Computed values

Task: estimate the DFT (LDA) result for Zn substituting for Ga (next to 1 In, 1 S and 2 Se) in a sheet of InGa3Se3S (1 in 12) (remark: doubtful: the moment doesn't fit the electron count, so bands are partly filled on this k-mesh).
Answer: net spin magnetic moment per cell 0.501 μ_B and largest local spin magnetic moment μ_spin 0.046 μ_B

Task: estimate the DFT (PBEsol) result for Nb3V8Ru intermetallic (R3m, no. 160).
Answer: bulk modulus K 208 GPa

Task: estimate the SevenNet-l3i5 (machine-learned potential) result for the (101) facet of Y2ScCu3 intermetallic (P4/mmm, no. 123) (film thickness 6.4 Å).
Answer: surface energy per unit area 1.0 J/m^2

Q: What does DFT (PBEsol) give for a neutral O interstitial in Ta3Si2 (P4/mbm) (30-atom cell)?
A: The density of states within about 0.4 eV of the Fermi energy is 0.519 states/eV per atom.

Task: estimate the DFT (r2SCAN) result for neutral ruthenium on the zirconium site (11-fold site) in zirconium ruthenium silicide ZrRuSi (Cc, no. 9) (36 atoms per supercell, pure elements as reference).
Answer: E_f 2.2 eV

Task: estimate the PET-OMat-S (machine-learned potential) result for ZnIn2Se3S (Cm).
Answer: ΔE_f -0.6 eV/atom

Q: What does DFT (r2SCAN) give for the (001) facet of palladium nickel phosphide PdNi2P (Cmcm, no. 63) (film thickness 13.0 Å)?
A: The calculated electronic band gap is 0.0 eV.

Task: estimate the hybrid DFT (HSE06) result for Mg3Lu2ScN3O3 (C2/m, no. 12).
Answer: ρ_calc 6.732 g/cm3, average nearest-neighbor distance 2.198 angstrom, lattice constant a 9.940 angstrom, lattice constant b 4.562 angstrom, lattice constant c 6.344 angstrom and β (conventional cell) 107.0 °